Simulation summary

C18H12MnN2O4 (space group #2)
functional: r2SCAN+rVV10
electric field gradient (EFG) Vzz at manganese nuclei: 2.59 ×10²¹ V/m²
asymmetry parameter of the electric field gradient at Mn: 0.47
size of the Mn NMR quadrupolar coupling CQ: 20.7 MHz
position of the highest-frequency peak in the manganese NQR spectrum: 5.97 MHz

ScRuSn intermetallic (space group #139)
functional: r2SCAN
electric field gradient (EFG) Vzz at scandium nuclei: -1.22 ×10²¹ V/m²
asymmetry parameter of the electric field gradient at Sc: 0.00
size of the Sc NMR quadrupolar coupling CQ: 6.48 MHz
position of the highest-frequency peak in the scandium NQR spectrum: 1.39 MHz
electric field gradient (EFG) Vzz at ruthenium nuclei: 4.71 ×10²¹ V/m²
asymmetry parameter of the electric field gradient at Ru: 0.29